Relaxed structures from a DFT study of Cd on Ga's site next to interstitial Li in GaN (P63mc)

They can include metastable forms and reference structures, such as a clean host or a free molecule. Learned potentials proposed many of the starting structures, and made any amorphous part.

A periodic cell (CdGa149LiN150, charge +1, net moment 1 μB), relaxed in HSEsol:
301
Lattice="15.8109 0 0 -7.9054 13.6926 0 0 0 15.4283" pbc="T T T"
Ga 3.223 1.847 0.022
Ga 6.338 1.836 0.006
Ga 9.462 1.828 0.007
Ga 12.566 1.779 0.048
Ga 4.743 4.574 0.001
Ga 7.908 4.569 0.001
Ga -1.582 4.659 0.048
Ga -3.177 7.322 0.007
Ga 0.007 7.323 0.001
Ga 3.168 7.311 0.002
Ga 6.325 7.302 -0.001
Ga 9.483 7.298 0.001
Ga -4.745 10.024 0.006
Ga -1.582 10.044 0.001
Ga 1.58 10.042 -0.001
Ga 4.739 10.032 0.002
Ga 7.897 10.036 0.001
Ga -6.312 12.716 0.022
Ga -3.156 12.776 0.004
Ga -0.003 12.778 0.001
Ga 3.148 12.763 0.001
Cd 0.09 1.773 0.129
N 3.165 1.824 1.95
N 6.326 1.828 1.94
N 9.484 1.826 1.942
N 1.573 4.564 1.933
N 4.74 4.563 1.938
N 7.908 4.564 1.937
N 11.078 4.558 1.931
N -3.164 7.304 1.942
N -0.001 7.305 1.939
N 3.163 7.304 1.939
N 6.325 7.302 1.936
N 9.488 7.3 1.937
N -4.744 10.039 1.94
N -1.583 10.042 1.939
N 1.58 10.042 1.937
N 4.743 10.04 1.939
N 7.904 10.044 1.938
N -6.322 12.778 1.95
N -3.164 12.781 1.941
N -0.002 12.781 1.939
N 3.16 12.779 1.939
N 6.32 12.786 1.933
N 12.646 1.818 1.961
N -1.576 4.57 1.961
N 0.013 1.818 2.214
Ga 4.752 0.912 2.582
Ga 7.904 0.911 2.577
Ga 11.055 0.905 2.589
Ga 14.217 0.895 2.635
Ga 12.651 3.65 2.588
Ga 0.009 3.671 2.635
Ga 3.158 3.656 2.579
Ga 6.324 3.654 2.572
Ga 9.488 3.652 2.572
Ga -1.581 6.405 2.589
Ga 1.582 6.393 2.573
Ga 4.744 6.392 2.571
Ga 7.905 6.39 2.571
Ga 11.067 6.388 2.572
Ga -3.162 9.13 2.577
Ga 0 9.132 2.573
Ga 3.161 9.129 2.572
Ga 6.323 9.127 2.571
Ga 9.484 9.127 2.572
Ga -4.738 11.86 2.582
Ga -1.581 11.866 2.574
Ga 1.578 11.865 2.573
Ga 4.741 11.864 2.573
Ga 7.899 11.868 2.579
Ga 1.614 0.894 2.652
N 4.748 0.913 4.517
N 7.905 0.912 4.512
N 11.063 0.912 4.521
N 3.16 3.651 4.517
N 6.325 3.651 4.509
N 9.488 3.652 4.509
N 12.65 3.65 4.522
N -1.583 6.394 4.521
N 1.582 6.392 4.511
N 4.744 6.391 4.507
N 7.905 6.39 4.507
N 11.068 6.388 4.509
N -3.162 9.129 4.512
N -0.001 9.13 4.51
N 3.16 9.129 4.508
N 6.324 9.127 4.507
N 9.487 9.127 4.509
N -4.741 11.862 4.517
N -1.581 11.867 4.511
N 1.579 11.867 4.51
N 4.742 11.865 4.511
N 7.904 11.868 4.517
N 1.606 0.898 4.574
N 14.212 0.902 4.564
N 0.001 3.672 4.564
Ga 0.002 1.824 5.146
Ga 6.328 1.827 5.145
Ga 9.482 1.827 5.146
Ga 4.746 4.567 5.14
Ga 7.905 4.566 5.14
Ga 11.065 4.565 5.146
Ga -3.166 7.306 5.146
Ga 0.002 7.306 5.145
Ga 3.164 7.305 5.139
Ga 6.324 7.302 5.141
Ga 9.485 7.302 5.14
Ga -4.743 10.037 5.145
Ga -1.581 10.042 5.144
Ga 1.58 10.042 5.142
Ga 4.742 10.038 5.139
Ga 7.904 10.037 5.14
Ga -3.16 12.778 5.147
Ga -0.001 12.779 5.144
Ga 3.16 12.776 5.145
Ga 3.176 1.829 5.168
Ga 12.638 1.826 5.166
Ga -1.587 4.573 5.166
Ga 1.588 4.574 5.164
Ga -6.32 12.765 5.168
Ga 6.319 12.768 5.164
N -0.001 1.826 7.094
N 3.168 1.827 7.1
N 6.326 1.827 7.082
N 9.484 1.826 7.083
N 12.643 1.827 7.102
N -1.586 4.568 7.102
N 1.585 4.569 7.099
N 4.747 4.567 7.077
N 7.904 4.565 7.078
N 11.064 4.566 7.084
N -3.164 7.305 7.083
N -0.001 7.306 7.082
N 3.164 7.305 7.077
N 6.324 7.302 7.079
N 9.485 7.303 7.078
N -4.744 10.039 7.082
N -1.582 10.042 7.082
N 1.58 10.042 7.081
N 4.742 10.038 7.077
N 7.905 10.036 7.077
N -6.323 12.773 7.1
N -3.162 12.779 7.084
N -0.001 12.78 7.082
N 3.159 12.779 7.082
N 6.322 12.773 7.099
Ga 1.581 0.913 7.715
Ga 4.749 0.911 7.716
Ga 7.904 0.912 7.713
Ga 11.06 0.909 7.715
Ga 14.229 0.911 7.715
Ga 0.001 3.652 7.715
Ga 3.172 3.656 7.711
Ga 6.325 3.653 7.71
Ga 9.481 3.651 7.708
Ga 12.641 3.655 7.717
Ga -1.582 6.398 7.715
Ga 1.583 6.401 7.71
Ga 4.744 6.392 7.71
Ga 7.904 6.39 7.71
Ga 11.065 6.394 7.708
Ga -3.162 9.13 7.713
Ga -0.001 9.131 7.713
Ga 3.161 9.129 7.709
Ga 6.323 9.126 7.71
Ga 9.485 9.127 7.71
Ga -4.738 11.862 7.716
Ga -1.581 11.866 7.714
Ga 1.578 11.866 7.713
Ga 4.735 11.86 7.71
Ga 7.906 11.856 7.711
N 9.478 3.65 9.648
N 3.173 3.655 9.645
N 6.324 3.652 9.65
N 1.582 6.404 9.645
N 4.743 6.391 9.649
N 11.065 6.397 9.648
N 3.159 9.13 9.648
N 6.323 9.127 9.649
N 9.486 9.128 9.65
N 4.731 11.859 9.645
N 7.908 11.855 9.645
N 1.578 0.914 9.663
N 4.748 0.91 9.654
N 7.904 0.912 9.653
N 11.061 0.91 9.654
N 14.227 0.908 9.665
N 0.003 3.656 9.665
N 12.639 3.657 9.658
N -1.582 6.397 9.654
N 7.904 6.39 9.65
N -3.163 9.13 9.653
N -0.002 9.131 9.653
N -4.739 11.864 9.654
N -1.582 11.867 9.653
N 1.578 11.867 9.653
Ga 1.601 4.58 10.248
Ga 6.32 12.754 10.248
Ga -0.003 1.827 10.282
Ga 3.17 1.831 10.266
Ga 6.326 1.828 10.282
Ga 9.481 1.826 10.281
Ga 12.638 1.827 10.267
Ga -1.588 4.573 10.267
Ga 4.75 4.569 10.282
Ga 7.901 4.566 10.28
Ga 11.049 4.575 10.261
Ga -3.165 7.307 10.281
Ga 0 7.308 10.282
Ga 3.166 7.308 10.279
Ga 6.324 7.303 10.28
Ga 9.482 7.305 10.28
Ga -4.745 10.039 10.282
Ga -1.582 10.043 10.283
Ga 1.58 10.042 10.282
Ga 4.74 10.035 10.279
Ga 7.904 10.033 10.282
Ga -6.325 12.77 10.266
Ga -3.161 12.779 10.283
Ga -0.002 12.779 10.283
Ga 3.157 12.777 10.282
N 3.172 1.836 12.205
N 6.325 1.829 12.222
N 9.483 1.828 12.222
N 12.643 1.838 12.215
N -1.595 4.563 12.215
N 1.635 4.6 12.184
N 4.753 4.569 12.222
N 7.899 4.567 12.221
N 11.026 4.588 12.205
N -3.166 7.304 12.222
N -0.001 7.302 12.224
N 3.17 7.311 12.218
N 6.325 7.302 12.22
N 9.481 7.307 12.221
N -4.746 10.039 12.222
N -1.583 10.043 12.223
N 1.58 10.042 12.222
N 4.74 10.03 12.218
N 7.906 10.03 12.222
N 6.32 12.715 12.184
N -6.329 12.766 12.205
N -3.164 12.781 12.225
N -0.002 12.78 12.223
N 3.162 12.781 12.224
N -0.019 1.836 12.255
Ga 14.195 0.808 12.763
Ga 1.599 0.902 12.796
Ga 4.747 0.913 12.846
Ga 0.073 3.734 12.763
Ga 3.183 3.655 12.849
Ga 12.576 3.693 12.784
Ga 7.912 11.847 12.849
Ga -4.742 11.863 12.846
Ga 7.902 0.911 12.852
Ga 11.058 0.911 12.855
Ga 6.325 3.653 12.856
Ga 9.465 3.65 12.855
Ga -1.585 6.399 12.855
Ga 1.594 6.416 12.854
Ga 4.746 6.394 12.853
Ga 7.902 6.392 12.853
Ga 11.057 6.409 12.855
Ga -3.163 9.132 12.852
Ga -0.002 9.133 12.853
Ga 3.16 9.129 12.855
Ga 6.321 9.124 12.853
Ga 9.485 9.127 12.856
Ga 4.727 11.843 12.854
Ga -1.582 11.867 12.854
Ga 1.576 11.866 12.853
Li -1.537 2.713 14.082
N 1.811 0.78 14.706
N 14.095 0.868 14.7
N -0.029 3.79 14.7
N 4.77 0.908 14.79
N 7.897 0.91 14.792
N 11.02 0.899 14.794
N 12.685 3.63 14.774
N 3.154 3.655 14.793
N 6.325 3.655 14.797
N 9.493 3.651 14.794
N -1.593 6.438 14.794
N 1.588 6.413 14.792
N 4.743 6.393 14.793
N 7.906 6.389 14.792
N 11.071 6.384 14.794
N -3.164 9.136 14.792
N -0.002 9.138 14.792
N 3.159 9.13 14.794
N 6.322 9.126 14.793
N 9.483 9.126 14.797
N -4.725 11.846 14.79
N 4.727 11.849 14.792
N -1.582 11.867 14.794
N 1.571 11.863 14.792
N 7.898 11.872 14.793
Ga 1.569 4.589 15.418
Ga 11.077 4.558 15.423
Ga 6.297 12.778 15.418

A periodic cell (CdGa149LiN150), relaxed in HSEsol:
301
Lattice="15.8109 0 0 -7.9054 13.6926 0 0 0 15.4283" pbc="T T T"
Ga 6.34 1.828 0.003
Ga 9.462 1.826 0.007
Ga 12.563 1.772 0.047
Ga 4.738 4.564 -0.001
Ga 7.906 4.568 0.001
Ga -1.578 4.665 0.047
Ga -3.175 7.323 0.007
Ga 0.007 7.318 0
Ga 3.167 7.306 0.002
Ga 6.325 7.302 -0.001
Ga 9.483 7.3 0.001
Ga -4.737 10.026 0.003
Ga -1.581 10.043 0
Ga 1.582 10.04 -0.001
Ga 4.742 10.035 0.002
Ga 7.903 10.046 -0.001
Ga -0.001 12.779 -0.001
Ga 3.152 12.765 0
Cd 0.126 1.753 0.118
N 3.165 1.821 1.943
N 6.328 1.827 1.942
N 9.482 1.827 1.945
N 1.571 4.563 1.934
N 4.739 4.563 1.938
N 7.907 4.565 1.939
N 11.074 4.56 1.933
N -3.166 7.306 1.945
N -0.001 7.305 1.941
N 3.163 7.303 1.94
N 6.324 7.302 1.937
N 9.486 7.301 1.939
N -4.743 10.037 1.942
N -1.582 10.041 1.939
N 1.581 10.041 1.939
N 4.743 10.04 1.94
N 7.904 10.045 1.938
N -6.319 12.779 1.943
N -3.161 12.779 1.938
N 0 12.78 1.939
N 3.16 12.779 1.941
N 6.32 12.788 1.934
N 12.638 1.82 1.964
N -1.582 4.576 1.964
N 0.001 1.825 2.225
Ga 1.603 0.9 2.633
Ga 4.746 0.912 2.573
Ga 7.902 0.911 2.576
Ga 11.053 0.906 2.589
Ga 14.217 0.904 2.63
Ga 3.154 3.647 2.568
Ga 0.001 3.667 2.63
Ga 6.322 3.652 2.57
Ga 9.487 3.652 2.571
Ga 12.65 3.65 2.585
Ga -1.583 6.405 2.589
Ga 1.582 6.388 2.57
Ga 4.743 6.389 2.569
Ga 7.904 6.39 2.57
Ga 11.067 6.389 2.571
Ga -3.163 9.132 2.576
Ga 0 9.131 2.572
Ga 3.162 9.128 2.571
Ga 6.325 9.129 2.569
Ga 9.485 9.129 2.57
Ga -4.742 11.864 2.573
Ga -1.582 11.867 2.57
Ga 1.579 11.865 2.572
Ga 4.745 11.867 2.57
Ga 7.905 11.876 2.568
N 4.748 0.912 4.513
N 7.905 0.912 4.513
N 11.06 0.912 4.523
N 3.159 3.652 4.513
N 6.325 3.652 4.508
N 9.486 3.652 4.51
N 12.648 3.651 4.523
N -1.584 6.396 4.523
N 1.582 6.393 4.511
N 4.744 6.391 4.508
N 7.904 6.39 4.508
N 11.066 6.389 4.51
N -3.162 9.129 4.513
N -0.001 9.13 4.511
N 3.16 9.129 4.509
N 6.324 9.127 4.508
N 9.486 9.128 4.508
N -4.741 11.863 4.513
N -1.581 11.866 4.51
N 1.579 11.866 4.511
N 4.741 11.864 4.511
N 7.904 11.869 4.513
N 1.604 0.899 4.567
N 14.206 0.901 4.565
N -0.002 3.677 4.565
Ga 0 1.825 5.134
Ga 6.325 1.826 5.142
Ga 9.481 1.827 5.146
Ga 4.743 4.565 5.137
Ga 7.903 4.566 5.14
Ga 11.065 4.566 5.145
Ga -3.166 7.307 5.146
Ga 0.002 7.306 5.144
Ga 3.163 7.304 5.139
Ga 6.324 7.303 5.14
Ga 9.484 7.303 5.14
Ga -4.744 10.04 5.142
Ga -1.581 10.042 5.143
Ga 1.58 10.041 5.142
Ga 4.742 10.039 5.139
Ga 7.904 10.041 5.137
Ga -3.162 12.779 5.142
Ga -0.001 12.779 5.143
Ga 3.16 12.776 5.144
Ga 3.173 1.827 5.159
Ga 12.638 1.826 5.165
Ga -1.587 4.573 5.165
Ga 1.587 4.572 5.16
Ga -6.32 12.769 5.159
Ga 6.32 12.77 5.16
N -0.002 1.826 7.087
N 3.168 1.827 7.095
N 6.325 1.827 7.081
N 9.483 1.826 7.083
N 12.642 1.828 7.102
N -1.587 4.569 7.102
N 1.586 4.569 7.097
N 4.747 4.567 7.076
N 7.904 4.566 7.078
N 11.062 4.567 7.084
N -3.165 7.305 7.083
N -0.001 7.306 7.082
N 3.164 7.305 7.078
N 6.324 7.303 7.079
N 9.484 7.303 7.078
N -4.744 10.039 7.081
N -1.581 10.042 7.082
N 1.58 10.042 7.081
N 4.742 10.038 7.078
N 7.904 10.036 7.076
N -6.323 12.774 7.095
N -3.161 12.779 7.08
N -0.001 12.779 7.082
N 3.159 12.779 7.082
N 6.322 12.773 7.097
Ga 1.579 0.914 7.712
Ga 4.747 0.91 7.714
Ga 7.903 0.912 7.714
Ga 11.061 0.91 7.716
Ga 14.231 0.913 7.713
Ga 0.001 3.65 7.714
Ga 3.17 3.654 7.711
Ga 6.324 3.652 7.71
Ga 9.481 3.651 7.71
Ga 12.641 3.655 7.718
Ga -1.582 6.397 7.716
Ga 1.582 6.398 7.711
Ga 4.744 6.391 7.71
Ga 7.904 6.391 7.711
Ga 11.064 6.395 7.71
Ga -3.163 9.131 7.714
Ga -0.001 9.131 7.714
Ga 3.162 9.129 7.711
Ga 6.324 9.127 7.71
Ga 9.485 9.128 7.71
Ga -4.739 11.864 7.714
Ga -1.582 11.867 7.714
Ga 1.579 11.866 7.714
Ga 4.737 11.861 7.711
Ga 7.907 11.858 7.711
N 4.748 0.909 9.649
N 3.173 3.654 9.643
N 6.324 3.651 9.649
N 9.479 3.65 9.648
N 1.582 6.402 9.646
N 4.743 6.391 9.65
N 11.064 6.397 9.648
N 3.16 9.129 9.649
N 6.323 9.127 9.65
N 9.486 9.128 9.649
N -4.738 11.864 9.649
N 4.733 11.86 9.646
N 7.908 11.856 9.643
N 1.579 0.914 9.656
N 7.904 0.912 9.652
N 11.061 0.91 9.654
N 14.228 0.909 9.661
N 0.002 3.654 9.661
N 12.639 3.657 9.656
N -1.582 6.397 9.654
N 7.904 6.39 9.651
N -3.162 9.13 9.652
N -0.001 9.13 9.654
N -1.581 11.867 9.653
N 1.579 11.867 9.654
Ga 0 1.826 10.293
Ga 3.168 1.828 10.271
Ga 6.324 1.826 10.284
Ga 9.481 1.825 10.283
Ga 12.64 1.827 10.269
Ga -1.586 4.571 10.269
Ga 1.599 4.576 10.252
Ga 4.747 4.566 10.284
Ga 7.9 4.565 10.282
Ga 11.051 4.574 10.265
Ga -3.165 7.307 10.283
Ga 0 7.306 10.285
Ga 3.165 7.307 10.282
Ga 6.323 7.303 10.283
Ga 9.483 7.306 10.282
Ga -4.744 10.041 10.284
Ga -1.582 10.043 10.285
Ga 1.581 10.041 10.284
Ga 4.741 10.036 10.282
Ga 7.906 10.036 10.284
Ga -6.323 12.773 10.271
Ga -3.162 12.779 10.286
Ga -0.002 12.78 10.285
Ga 3.159 12.777 10.285
Ga 6.323 12.758 10.252
N 3.175 1.835 12.199
N 6.327 1.828 12.22
N 9.483 1.828 12.222
N 12.64 1.837 12.212
N -1.596 4.566 12.212
N 1.631 4.596 12.186
N 4.752 4.568 12.222
N 7.899 4.567 12.222
N 11.029 4.586 12.208
N -3.166 7.304 12.222
N 0 7.301 12.225
N 3.169 7.309 12.22
N 6.324 7.302 12.222
N 9.481 7.306 12.222
N -4.744 10.037 12.22
N -1.582 10.041 12.224
N 1.581 10.041 12.223
N 4.741 10.031 12.22
N 7.906 10.031 12.222
N 6.322 12.72 12.186
N -6.326 12.763 12.199
N -3.163 12.78 12.224
N -0.001 12.78 12.224
N 3.163 12.78 12.225
N -0.017 1.835 12.251
Ga 14.2 0.817 12.777
Ga 1.606 0.898 12.837
Ga 0.068 3.724 12.777
Ga 12.584 3.688 12.79
Ga 4.745 0.914 12.857
Ga 7.902 0.912 12.856
Ga 11.06 0.913 12.858
Ga 3.18 3.648 12.853
Ga 9.467 3.65 12.857
Ga 6.324 3.65 12.858
Ga -1.585 6.396 12.859
Ga 1.593 6.409 12.858
Ga 4.745 6.391 12.856
Ga 7.902 6.391 12.855
Ga 11.059 6.408 12.857
Ga -3.163 9.131 12.856
Ga -0.001 9.131 12.856
Ga 3.162 9.128 12.858
Ga 6.324 9.125 12.856
Ga 9.487 9.129 12.858
Ga 4.732 11.847 12.858
Ga -4.743 11.864 12.857
Ga -1.583 11.868 12.858
Ga 1.578 11.866 12.856
Ga 7.917 11.853 12.853
Li -1.527 2.707 14.132
N 1.804 0.784 14.708
N 14.073 0.873 14.706
N -0.044 3.806 14.706
N 4.795 0.908 14.792
N 7.905 0.91 14.793
N 11.012 0.899 14.796
N 3.155 3.648 14.793
N 12.68 3.633 14.777
N 6.327 3.655 14.797
N 9.492 3.652 14.796
N -1.597 6.445 14.796
N 1.59 6.409 14.794
N 4.745 6.39 14.795
N 7.906 6.389 14.793
N 11.07 6.385 14.796
N -3.16 9.129 14.793
N 0.002 9.136 14.794
N 3.162 9.128 14.796
N 6.325 9.126 14.795
N 9.485 9.124 14.797
N -4.714 11.824 14.792
N 4.731 11.849 14.794
N -1.575 11.863 14.795
N 1.575 11.861 14.794
N 7.904 11.874 14.793
Ga 3.211 1.809 15.423
Ga 1.564 4.573 15.414
Ga 11.079 4.557 15.423
Ga -6.285 12.745 15.423
Ga -3.157 12.777 15.423
Ga 6.308 12.79 15.414
